Computed values

With r2SCAN+SOC, we obtain for holes in the valence band of SrCaSn₂Te₄ (P2/m) a thermopower at 600 K for a doping level of 1e+18 cm⁻³ of 442 μV K⁻¹, a thermopower at 600 K for a doping level of 1e+19 cm⁻³ of 255 μV K⁻¹, a thermopower at 600 K for a doping level of 1e+20 cm⁻³ of 127 μV K⁻¹ and a thermopower at 600 K for a doping level of 1e+21 cm⁻³ of 61 μV K⁻¹.
Calculations on holes in the valence band of thortveitite-type scandium disilicate with HSE06+SOC yield a thermopower at 600 K for a doping level of 1e+18 cm⁻³ of 809 μV K⁻¹, a thermopower at 600 K for a doping level of 1e+19 cm⁻³ of 610 μV K⁻¹, a thermopower at 600 K for a doping level of 1e+20 cm⁻³ of 413 μV K⁻¹ and a thermopower at 600 K for a doping level of 1e+21 cm⁻³ of 223 μV K⁻¹.
Calculations on n-type conduction in cesium chlorate (R3m) with HSE06+SOC yield a thermopower at 600 K for a doping level of 1e+18 cm⁻³ of -692 μV K⁻¹, a thermopower at 600 K for a doping level of 1e+19 cm⁻³ of -494 μV K⁻¹, a thermopower at 600 K for a doping level of 1e+20 cm⁻³ of -300 μV K⁻¹ and a thermopower at 600 K for a doping level of 1e+21 cm⁻³ of -132 μV K⁻¹.
With r2SCAN+SOC, we obtain for holes in the valence band of Mg₂SnGeP₄ (I4̄) a thermopower at 600 K for a doping level of 1e+18 cm⁻³ of 659 μV K⁻¹, a thermopower at 600 K for a doping level of 1e+19 cm⁻³ of 462 μV K⁻¹, a thermopower at 600 K for a doping level of 1e+20 cm⁻³ of 275 μV K⁻¹ and a thermopower at 600 K for a doping level of 1e+21 cm⁻³ of 121 μV K⁻¹.